First-principles data

Calculations on ZnAl14Si in Amm2, no. 38 with r²SCAN yield a minimum aluminum–silicon bond distance d_min of 2.78 angstrom, a minimum zinc–aluminum bond distance d_min of 2.79 angstrom and a shortest Al–Al bond length of 2.80 angstrom.
Calculations on ScInSn2 in P4/mmm, no. 123 with r²SCAN yield a ratio of absorption cross-section to particle volume for a small sphere suspended in water at wavelengths of 400 to 700 nm of 16 μm²/μm³ and a ratio of absorption cross-section to particle volume for a small sphere suspended in water at wavelengths of 700 to 1350 nm of 3.0 μm²/μm³.